{"formula": "CaMnSiO5", "sg": "C2/c", "xc": "r²SCAN", "remark": "not an altermagnet", "current spin polarization P (maximized over direction) [%]": 0.00, "maximum altermagnetic splitting ΔE_max [eV]": 0.00, "average altermagnetic spin splitting [eV]": 0.000}
{"formula": "Gd2GeO5", "sg": "P2_1/c", "xc": "r²SCAN", "remark": "not an altermagnet, but too close in energy to one to be ranked", "current spin polarization P (maximized over direction) [%]": 0.00, "maximum altermagnetic splitting ΔE_max [eV]": 0.00, "average altermagnetic spin splitting [eV]": 0.000}
{"formula": "LiFe2Ga4", "sg": "I4/mmm", "xc": "r²SCAN", "current spin polarization P (maximized over direction) [%]": 13, "maximum altermagnetic splitting ΔE_max [eV]": 0.43, "average altermagnetic spin splitting [eV]": 0.073, "energy by which the lowest altermagnetic ordering is favored over its best non-AM competitor [meV per magnetic atom]": 148.8}
{"formula": "LiCr2NbVO8", "sg": "Cc", "xc": "r²SCAN+U", "remark": "not an altermagnet, but too close in energy to one to be ranked", "current spin polarization P (maximized over direction) [%]": 0.00, "maximum altermagnetic splitting ΔE_max [eV]": 0.00, "average altermagnetic spin splitting [eV]": 0.000}
{"formula": "Co5Ga6", "sg": "Immm", "xc": "r²SCAN", "remark": "not an altermagnet", "current spin polarization P (maximized over direction) [%]": 0.00, "maximum altermagnetic splitting ΔE_max [eV]": 0.00, "average altermagnetic spin splitting [eV]": 0.000}